Computed values

Re (space group P63/mmc), free-standing 0.67 nm thick (0001) film, 3 atomic layers, 300 K, current along [1-100]; PBEsol + non-self-consistent spin-orbit coupling on rescaled r²SCAN geometries (remark: not checked against measurements); ballistic conductance per unit width for a Fermi level shift of -0.2 eV: 13.1 G₀/nm; ballistic conductance per unit width for a Fermi level shift of -0.1 eV: 14.1 G₀/nm; ballistic conductance per unit width for a Fermi level shift of +0.1 eV: 14.2 G₀/nm; ballistic conductance per unit width for a Fermi level shift of +0.2 eV: 13.1 G₀/nm